Calculations on O₂RbTb [R3̄m] with HSE06, on r²SCAN+rVV10's cells (remark: 4f levels left out) yield a rate of change of the HSE06 band gap with pressure of 9.4 meV per GPa and a derivative of the HSE06 energy gap with respect to ln V of -0.85 eV.